DFT results

transition-state theory with Eckart tunneling on PBE0-D3(BJ)//ωB97X-D3(BJ) predicts that the gas-phase protolysis NiCp2 + CH3SH → Ni(CH3S)Cp + CpH (remark: the same calculation in ωB97M-V missed its lab check on rates) has a log10 rate constant (cm3 molecule-1 s-1, 100 °C, high-P limit) of -21.0, a log10 rate constant (cm3 molecule-1 s-1, 200 °C, high-P limit) of -19.4, a log10 rate constant (cm3 molecule-1 s-1, 300 °C, high-P limit) of -18.3 and a log10 rate constant (cm3 molecule-1 s-1, 400 °C, high-P limit) of -17.6. r2SCAN+rVV10//rev-vdW-DF2 gives the reaction Ru(Me-amd)2* → Ru(CH3NC(CH3)NCH2)(Me-amd)* + H* on Al/Ru-terminated RuAl(110) (Me-amd: N,N'-dimethylacetamidinate) (remark: this method puts whole depositions too far uphill; the slab's lower magnetic state isn't used) a reaction energy at infinite separation of the adsorbed species of -0.41 eV. r2SCAN+rVV10//rev-vdW-DF2 gives I_ad on the Si-terminated TaSi2(10-12) slab already carrying 17.7 Ta adatoms per nm² (surface cell area 1.53 nm²) (remark: the same calculation in rev-vdW-DF2 missed its lab check on clean surfaces; the surface itself rearranges; the layer has a lower arrangement that the search missed) an E_ad (negative = bound) of -4.49 eV. HSE06 ΔSCF on r2SCAN+rVV10 geometries predicts that a surface Hf atom (bonded to 6 O, and to C of the adsorbate; 1.3 Å below the adsorbate-free surface's top heavy atom) beside intact adsorbed hexafluorobutadiene on bare (-111) surface of monoclinic HfO2 (adsorbate coverage of 0.76 per nm²) (remark: its lab check passed, but had no case like this; at best metastable, as a reacted form is lower; less sure for a transition metal in a compound) has a ΔBE(Hf 4f7/2) vs. the substrate peak of -0.31 eV. PBEsol (partly with r2SCAN force constants) + T-matrix and Boltzmann transport predicts that W on C's site in C (space group Fd-3m) (charge -1, 1 unpaired electron, no free-carrier scattering, 1e20 defects/cm³, 300 K, relaxation-time approximation) (remark: the same calculation in r2SCAN missed its lab check on dopants that give free carriers; leaves out scattering by the defect's spin or reorientation; rough, as its electronic state depends on the k-points; rough, as its distortion may be an artifact of one k-point; the force constants are rough; sensitive to a small gap between the defect's levels) has a frequency below which phonons contribute 50% of κ_L of 14 THz and a phonon MFP at 50% thermal conductivity accumulation of 88 nm. HSE gives F on O's site next to a vacancy of O in α-Al2O3 (space group R-3c) (net spin 1 μB at charge +2 and 0 μB at charge +1) (remark: the pair isn't bound at some charges; such values missed their lab check) a photoluminescence linewidth at 0 K for recombination of a conduction-band electron with the defect in charge state +2 of 0.75 eV and an emission linewidth at 0 K for hole capture by the +1 charge state of 0.78 eV. HSE predicts that polar orthorhombic Hf0.25Zr0.75O2 (space group 29) with cation-site La at 12.5% and compensating O vacancies on 3.12% of the O sublattice (0 GPa, Zr21Hf7La4O62 quasirandom supercell, single configuration) (remark: not checked against measurements; the polar phase is strongly distorted) has a direction-averaged optical permittivity of 4.52. DD-r2SCAN predicts that nitrogen at an interstitial site in monoclinic O2Zr (space group P21/c) (overall spin moment 1 μB when the defect charge is +4, 0 μB when it is +3, metastable arrangement when it is +3) (remark: one charge is never the lowest (negative U); such values missed their lab check) has a lattice relaxation energy in charge state +4, starting from the relaxed structure of charge state +3 of 1.65 eV, a Huang–Rhys S of the final charge state +4 after a vertical transition at the geometry of charge state +3 of 31, an effective vibrational quantum ħΩ at charge +4 along the generalized coordinate Q between charge states +4 and +3 of 49 meV, a lattice relaxation energy in charge state +3, starting from the relaxed structure of charge state +4 of 1.92 eV, a Huang–Rhys S of the final charge state +3 after a vertical transition at the geometry of charge state +4 of 33 and an effective vibrational quantum ħΩ at charge +3 along the generalized coordinate Q between charge states +4 and +3 of 56 meV.